Crystal; Space group; Case; Theory; Result
Mg₂Pb₃S₃Se₂; R-3m; (10-10)-plane biaxial strain: +2%; LDA; volume 23.3 Å³ per atom
AuCuMgPd; Pmmm; constrained to the MgPtPdAu lattice; r2SCAN; "mean distance to the nearest neighbour 2.801 Å; mean distance from the Cu site to its 12 nearest neighbours 2.816 Å"
Ga₂LaSc; Fm-3m; -; r2SCAN; phonon-limited resistivity at 300 K 27.3 μΩ cm
ordered RhSn₁.₅Ge₀.₅; Fmm2; -; PBEsol+DMFT; "largest lasting moment of a d shell in the paramagnet 0.043 μB; largest instantaneous moment of a d shell 1.163 μB; mass enhancement of the quasiparticles 1.056"